Compound & Space group & System & Theory & Remark & γ_surf [J m-2] \\
\hline
PtPd8Sn2 & Immm & (001) surface, 5.9 Å film & HSE06 & doubtful: it includes the strain energy of another functional's geometry & 1.42 \\